Simulation summary

- AlSiS (space group R-3m): r2SCAN+rVV10 calculated smallest direct gap 1.879 eV
- InGa3N4 (space group P-43m): PET-OMAD-S (machine-learned potential) shear modulus (Hill average) 82.47 GPa, Young's modulus (Hill average) 212.1 GPa, highest zone-centre vibration of the computed cell 646.7 cm⁻¹, energy of mixing from GaN and InN in the F-43m structure 39.76 meV/atom, Poisson's ratio (Hill average) 0.286, Vickers hardness (empirical estimate) 12.45 GPa
- Hf2Nb2N3 (space group Imm2): OFR2 (remark: doubtful: it includes the strain energy of another functional's geometry) formation energy -1.5 eV per atom
- ordered In0.5Al0.5N (space group P3m1), +1% uniaxial deformation along [0001]: vdW-DF-cx hole mass (harmonic mean over directions) 0.403 m_e
- CaGaH5 (space group P2_1), under biaxial strain of +1% in the (001) plane: r2SCAN (remark: without LO-TO splitting) highest zone-center phonon frequency 1969 cm⁻¹
- ordered SrGaAlTe2.5S1.5 (space group P1): r2SCAN formation energy -1.1 eV per atom
- Ta2VC (space group P6_3/mmc): LDA (VWN) density of states within about 0.2 eV of the Fermi level 1.087 states/eV per atom
- NbIrCo2 (space group P4/mmm), under biaxial strain of +0.8% in the (110) plane: HSEsol lowest optical phonon at the zone centre (negative if imaginary) 155.8 cm⁻¹
- Y2NBi (space group P4/nmm), +2% biaxial strain in the (110) plane, other dimensions held: r2SCAN density of states within about 0.2 eV of the Fermi level 0.065 states/eV per atom, energy relative to the unstrained cell 10.61 meV/atom, mean in-plane stress, positive in tension 3.432 GPa
- monoclinic CaGe2O5, under biaxial strain of +1% in the (001) plane: PBEsol lowest optical phonon at the zone centre (negative if imaginary) 79.50 cm⁻¹, mean electronic relative permittivity 3.897, long-wavelength refractive index (mean over directions) 1.974
- Ga2SeS (space group P3m1), +1.5% uniaxial strain along [1-100]: LDA volume 22 Å³ per atom
- Hf2Al (space group I4/mcm): HSE06 (remark: without LO-TO splitting) highest zone-center phonon frequency 419 cm⁻¹
- NaAg2TiF7 (space group Cm): PBEsol volume 13 Å³ per atom
- Hf4CoAg (space group P4/mmm): r2SCAN+rVV10 formation energy -0.2 eV per atom
- AuInO2 (space group R-3m): PBEsol volume 15 Å³ per atom
- Zn2Si (space group P-3m1): MACE-MPA-0 (machine-learned potential) (remark: doubtful: it relaxed to a cell whose proportions differ from the given one's by over 8%) volume 15 Å³ per atom